First-principles data

Calculations on a (11-20)-oriented Mg4Rh2SnGe surface in P-6m2 (6.6 Å thick layer) with r2SCAN meta-GGA yield an E_surf of 1.1 J/m^2. With r2SCAN+SOC, we obtain for a (11-20)-oriented HgInPSe surface in R3m (10.5 Å thick layer) (remark: doubtful: it includes the strain energy of another functional's geometry) an E_surf of 0.4 J/m^2. With HSE12s, we obtain for a (010)-oriented Au3Ag4 surface in Immm (8.2 Å thick layer) (remark: doubtful: it includes the strain energy of another functional's geometry) an E_surf of 0.9 J/m^2. With DFT (PBEsol), we obtain for a (110)-oriented Sr4RhAg2 surface in C2/m (8.8 Å thick layer) an E_surf of 0.6 J/m^2. With r2SCAN meta-GGA, we obtain for a (11-20)-oriented SrAg2Zn surface in R-3m (4.5 Å thick layer) an E_surf of 0.7 J/m^2. With HSE06 hybrid DFT, we obtain for a (010)-oriented Nb2W2Mo surface in Fmm2 (4.5 Å thick layer) (remark: doubtful: it includes the strain energy of another functional's geometry) an E_surf of 3.0 J/m^2. Calculations on the (001) surface of Pt4AuSn in P21/m (6.9 Å film) with SevenNet-l3i5 (machine-learned potential) yield an E_surf of 0.8 J/m^2. Calculations on the (010) surface of Ba2SiO2S2 in P21/m (6.1 Å film) with MS-PBEl (remark: doubtful: it includes the strain energy of another functional's geometry) yield an E_surf of 0.3 J/m^2. Calculations on a (010)-oriented Rh2CoCu2Al5 surface in Amm2 (4.2 Å thick layer) with r2SCAN meta-GGA (remark: doubtful) yield an E_surf of 1.7 J/m^2. With MACE-MPA-0 (machine-learned potential), we obtain for the (001) surface of Cs2AgCl in Cmcm (14.6 Å film) an E_surf of 0.2 J/m^2. With HISS, we obtain for a (100)-oriented Fe4ZnGa surface in C2/m (10.5 Å thick layer) (remark: doubtful: it includes the strain energy of another functional's geometry) an E_surf of 1.7 J/m^2. With r2SCAN meta-GGA, we obtain for a (110)-oriented BaAsF surface in Cmcm (8.5 Å thick layer) an E_surf of 0.7 J/m^2. Calculations on the (110) surface of Y4ScCu5 in P4/mmm (9.6 Å film) with HSE06 hybrid DFT (remark: doubtful: it includes the strain energy of another functional's geometry) yield an E_surf of 1.2 J/m^2. Calculations on a (010)-oriented HfNb2Sn surface in P2_1/m (5.4 Å thick layer) with HSE06 hybrid DFT (remark: doubtful: it includes the strain energy of another functional's geometry) yield an E_surf of 2.1 J/m^2. With MACE-MPA-0 (machine-learned potential), we obtain for a (101)-oriented V5MoMn4 surface in P4/mmm (8.5 Å thick layer) an E_surf of 3.0 J/m^2. With PET-MAD-S 1.6 (machine-learned potential), we obtain for the (101) surface of LiLuF4 in I41/a (9.2 Å film) (remark: doubtful: the cell's symmetry or starting geometry may have kept it from a lower structure) an E_surf of 1.1 J/m^2. With r2SCAN meta-GGA, we obtain for the (100) surface of GdCu2Si2 in I4/mmm (7.9 Å film) (remark: doubtful: it includes the strain energy of another functional's geometry) an E_surf of 1.7 J/m^2. Calculations on a (10-11)-oriented YSi2 surface in P6/mmm (10.4 Å thick layer) with PET-MAD-S 1.6 (machine-learned potential) yield an E_surf of 0.7 J/m^2. Calculations on a (100)-oriented CaRhSi surface in P4/nmm (8.2 Å thick layer) with rev-vdW-DF2 (remark: doubtful: it includes the strain energy of another functional's geometry) yield an E_surf of 1.4 J/m^2. With r2SCAN meta-GGA, we obtain for a (10-11)-oriented Pd2Ni3 surface in R-3m (9.0 Å thick layer) an E_surf of 1.8 J/m^2. With r2SCAN+rVV10, we obtain for a (11-20)-oriented ordered Hf0.5Ti0.5Ni surface in R-3m (6.2 Å thick layer) an E_surf of 2.4 J/m^2. Calculations on a (10-10)-oriented Sc2ZrO surface in P6_3/mmc (8.2 Å thick layer) with r2SCAN meta-GGA yield an E_surf of 1.7 J/m^2. Calculations on the (11-20) surface of Ge2STe in R3m (8.0 Å film) with MACE-MPA-0 (machine-learned potential) yield an E_surf of 0.1 J/m^2. With r2SCAN meta-GGA, we obtain for a (11-20)-oriented La2NiTiO6 surface in R-3 (8.3 Å thick layer) (remark: not the ground state) an E_surf of 1.2 J/m^2. Calculations on the (11-20) surface of B4PAsSb2 in R3m (3.5 Å film) with HISS (remark: doubtful: it includes the strain energy of another functional's geometry) yield an E_surf of 1.0 J/m^2. Calculations on the (11-20) surface of Au2Cu3InSn6 in R-3 (3.7 Å film) with r2SCAN meta-GGA yield an E_surf of 0.5 J/m^2. With DFT (PBEsol), we obtain for a (110)-oriented NbCo2Ga surface in Fm-3m (4.2 Å thick layer) an E_surf of 2.2 J/m^2. Calculations on a (10-10)-oriented Zr2Fe3Si surface in P6_3/mmc (12.8 Å thick layer) with N12 (remark: doubtful: it includes the strain energy of another functional's geometry) yield an E_surf of 2.8 J/m^2. With HISS, we obtain for a (10-10)-oriented ordered W0.625Mo0.375 surface in R32 (6.1 Å thick layer) (remark: doubtful: it includes the strain energy of another functional's geometry) an E_surf of 4.0 J/m^2. With LDA (VWN), we obtain for the (11-20) surface of Ag3Cu4 in R-3m (6.8 Å film) (remark: doubtful: it includes the strain energy of another functional's geometry) an E_surf of 1.5 J/m^2. Calculations on a (010)-oriented Zr2CoNi surface in P2_1/m (8.0 Å thick layer) with DFT (PBEsol) yield an E_surf of 2.1 J/m^2. Calculations on a (110)-oriented Ti5Mn4Cu surface in P4/mmm (4.2 Å thick layer) with r2SCAN meta-GGA (remark: doubtful) yield an E_surf of 1.9 J/m^2.